C5 Nb2 Ta2 Ti1 (space group Cm, No. 8) (-1.2% biaxial strain parallel to (010)) was studied in DFT-PBE, where its maximum distance from Nb to its first-shell neighbors equals 2.259 Å and its lattice strain perpendicular to the (010) planes equals 0.701 %.
Within DFT-r2SCAN, Mo3 Nb1 (space group Cmmm, No. 65) (+1% strain applied along the [010] axis) is found to have a maximum distance from Nb to its first-shell neighbors of 2.796 Å and an average Poisson strain of -0.316 %.